According to vdW-DF, perovskite SrNbNO2 has an energy relative to the Ima2 structure of 66.43 meV/atom.